{"formula": "Co2B", "sg": "I4/mcm", "case": "C substituting for B, 1 in 8", "xc": "PET-OMat-S (machine-learned potential)", "substitutional energy [eV]": 1.94}
{"formula": "HfSnO4", "sg": "Pmn21", "case": "Pb replacing Sn, substituted fraction x = 1/4", "xc": "PBEsol", "remark": "doubtful: it includes the strain energy of another functional's geometry", "substitutional energy [eV]": 2.65}
{"formula": "Ti4CN3", "sg": "R-3m", "case": "O replacing C, substituted fraction x = 1/4", "xc": "r2SCAN", "substitutional energy [eV]": -3.55}
{"formula": "In3Al5Sb8", "sg": "Pm", "case": "As substituting for Sb (site 4 of 8), 1 in 16", "xc": "PBE", "remark": "doubtful", "substitutional energy [eV]": -0.20}
{"formula": "Ir2NbVO8", "sg": "Pmmm", "case": "F replacing O (next to 1 Ir and 2 Nb), substituted fraction x = 1/16", "xc": "LDA", "remark": "doubtful: it includes the strain energy of another functional's geometry", "substitutional energy [eV]": 0.46}
{"formula": "BaAl2Si2O8", "sg": "P-3", "case": "Ge substituting for Si, 1 in 6", "xc": "PBE+D3(BJ)", "remark": "doubtful: it includes the strain energy of another functional's geometry", "substitutional energy [eV]": 3.93}
{"formula": "Sn5Ge3Si2", "sg": "Cm", "case": "In replacing Sn (next to 4 Sn), substituted fraction x = 1/15", "xc": "r2SCAN", "substitutional energy [eV]": 0.07}
{"formula": "CdInAlO4", "sg": "Imma", "case": "Sb substituting for Cd, 1 in 4", "xc": "PBEsol", "remark": "doubtful", "substitutional energy [eV]": 1.54}
{"formula": "Cu2HgSiSe4", "sg": "I-4", "case": "In replacing Si, substituted fraction x = 1/4", "xc": "r2SCAN", "remark": "doubtful: it includes the strain energy of another functional's geometry", "substitutional energy [eV]": -0.29}
{"formula": "CdZnS2", "sg": "R3m", "case": "Cu replacing Zn, substituted fraction x = 1/7", "xc": "PET-OMat-S (machine-learned potential)", "substitutional energy [eV]": 1.52}
{"formula": "alpha-Sn", "sg": "Fd-3m", "case": "P substituting for Sn, 1 in 32", "xc": "r2SCAN", "remark": "doubtful", "substitutional energy [eV]": 0.63}
{"formula": "InGaScSb3", "sg": "I4mm", "case": "Hg substituting for In, 1 in 5", "xc": "PBEsol", "remark": "doubtful: it includes the strain energy of another functional's geometry", "substitutional energy [eV]": 0.31}
{"formula": "LuNiBi", "sg": "I-4m2", "case": "Te replacing Bi, doped at 1 in 8, biaxially strained by -1% in the (001) plane", "xc": "PBE", "remark": "doubtful: it includes the strain energy of another functional's geometry", "substitutional energy [eV]": -0.30}
{"formula": "ThAu2Al2", "sg": "Cmme", "case": "Ag replacing Au (5-fold site), substituted fraction x = 1/12", "xc": "PET-MAD-S 1.6 (machine-learned potential)", "substitutional energy [eV]": 1.20}
{"formula": "WMo2C3", "sg": "P-6m2", "case": "Nb replacing Mo, substituted fraction x = 1/8", "xc": "r2SCAN+rVV10", "remark": "doubtful: it includes the strain energy of another functional's geometry", "substitutional energy [eV]": 0.10}
{"formula": "Ca4In2N", "sg": "I41/amd", "case": "C replacing N, substituted fraction x = 1/4", "xc": "PBEsol", "substitutional energy [eV]": 3.59}
{"formula": "SnSi3", "sg": "P-4m2", "case": "As replacing Sn, substituted fraction x = 1/8", "xc": "PBEsol", "substitutional energy [eV]": 0.14}
{"formula": "stannite Cu2HgSiTe4", "sg": "I-42m", "case": "B substituting for Si, 1 in 4", "xc": "PBEsol", "substitutional energy [eV]": 1.03}
{"formula": "Rb4HCl3", "sg": "P4/mmm", "case": "Se substituting for Cl (site 1 of 2), 1 in 12", "xc": "PBEsol", "substitutional energy [eV]": 3.38}
{"formula": "cinnabar-type CdTe", "sg": "P3121", "case": "Br substituting for Te, 1 in 12", "xc": "rev-vdW-DF2", "remark": "doubtful: it includes the strain energy of another functional's geometry", "substitutional energy [eV]": -0.29}
{"formula": "HfSiC2", "sg": "P63mc", "case": "Al replacing Si, biaxially strained by +0.8% in the ordered crystal's own (0001) plane, 1 out of 8", "xc": "r2SCAN", "substitutional energy [eV]": 0.70}
{"formula": "B4P3N", "sg": "P-43m", "case": "O substituting for P, 1 in 12", "xc": "PBE", "substitutional energy [eV]": -0.06}
{"formula": "SnSi4C5", "sg": "P3m1", "case": "Ge replacing Si (site 3 of 4), substituted fraction x = 1/12", "xc": "r2SCAN", "remark": "doubtful: it includes the strain energy of another functional's geometry", "substitutional energy [eV]": 1.12}
{"formula": "alpha-CuInSe2", "case": "Ga replacing In, substituted fraction x = 1/8", "xc": "LDA", "remark": "doubtful: it includes the strain energy of another functional's geometry", "substitutional energy [eV]": -0.12}
{"formula": "Zr2Rh2BiSb", "sg": "R3m", "case": "Se replacing Bi, substituted fraction x = 1/4", "xc": "MACE-MPA-0 (machine-learned potential)", "substitutional energy [eV]": 0.28}
{"formula": "WMo2S3Se3", "sg": "Cm", "case": "Sb replacing Se (next to 3 Mo), substituted fraction x = 1/9", "xc": "WC", "remark": "doubtful: it includes the strain energy of another functional's geometry", "substitutional energy [eV]": 1.94}
{"formula": "rock salt ZrN", "sg": "Fm-3m", "case": "O replacing N, substituted fraction x = 1/16", "xc": "LDA", "remark": "doubtful: it includes the strain energy of another functional's geometry", "substitutional energy [eV]": -1.29}
{"formula": "LaN3O6", "sg": "R3m", "case": "Sr replacing La, substituted fraction x = 1/5", "xc": "PBEsol", "substitutional energy [eV]": 2.44}
{"formula": "HfTiSe4", "sg": "P-3m1", "case": "Bi replacing Se (next to 3 Ti), substituted fraction x = 1/16", "xc": "r2SCAN+D3(BJ)", "substitutional energy [eV]": 2.18}
{"formula": "MgZn7O8", "sg": "Amm2", "case": "Ga replacing Zn (site 3 of 4), substituted fraction x = 1/14", "xc": "revPBE", "remark": "doubtful: it includes the strain energy of another functional's geometry", "substitutional energy [eV]": 0.04}
{"formula": "ZrTiN2", "sg": "R-3m", "case": "Hf replacing Zr, substituted fraction x = 1/7", "xc": "PET-OMat-S (machine-learned potential)", "substitutional energy [eV]": -0.12}
{"formula": "Pb4SnSe5", "sg": "C2/m", "case": "In replacing Pb (site 1 of 2), substituted fraction x = 1/12", "xc": "r2SCAN+SOC", "remark": "doubtful: it includes the strain energy of another functional's geometry", "substitutional energy [eV]": 0.27}